DFT results

* (100) TiAg surface (P4/nmm), 4.3 Å film: optB86b-vdW DOS near E_F (about ±0.2 eV) 1.337 states/eV per atom
* (001) ordered Hf₀.₅Zr₀.₅N surface (I4₁/amd), 4.5 Å film: PBEsol DOS near E_F (about ±0.2 eV) 0.488 states/eV per atom
* (110) Li₂AgCd surface (F4̄3m), 6.9 Å film: PBE (remark: doubtful) DOS near E_F (about ±0.2 eV) 0.449 states/eV per atom
* TiRuO₄, (010)-oriented film, about 13 Å thick ({110} on the underlying tetragonal axes): WC DOS near E_F (about ±0.2 eV) 0.541 states/eV per atom, spin polarization P close to the Fermi level -13.08 %, maximum atom-resolved spin moment 0.508 Bohr magnetons
* NbWSn2S8 (Cm), sheet, 2 layers: LDA DOS near E_F (about ±0.2 eV) 0.393 states/eV per atom
* BC8 elemental tin: optB86b-vdW DOS near E_F (about ±0.2 eV) 0.292 states/eV per atom
* (001) η-AuSn₄ surface (Ccce), 6.7 Å film: PBE DOS near E_F (about ±0.2 eV) 0.559 states/eV per atom
* (100) CoCu surface (C2/m), 16.2 Å film: PBEsol DOS near E_F (about ±0.2 eV) 0.911 states/eV per atom, spin polarization P close to the Fermi level -60.47 %, maximum atom-resolved spin moment 1.612 Bohr magnetons
* (112̄0) TiTaSi₂ surface (P6̄m2), 4.4 Å film: PBEsol DOS near E_F (about ±0.2 eV) 0.906 states/eV per atom
* (110) HfTaNbC₃ surface (I4mm), 6.8 Å film: PBE DOS near E_F (about ±0.2 eV) 0.231 states/eV per atom
* (100) ordered W₀.₈Mo₀.₂ surface (C2/m), 19.3 Å film: PBEsol DOS near E_F (about ±0.2 eV) 0.601 states/eV per atom
* (001) Hf₃C₂N surface (I4/mmm), 13.7 Å film: PBE DOS near E_F (about ±0.2 eV) 0.164 states/eV per atom